First-principles data

r2SCAN run on dinickel germanide on CdZnTe2(001) finished: interface energy = 1.10 J/m²
r2SCAN+rVV10 with HSE06 band edges run on rhenium(0001)/1L molybdenum ditelluride junction (remark: this method failed a lab check: a barrier's change between two contacts, against spectra) finished: electron barrier = 0.59 eV, hole barrier = 0.786 eV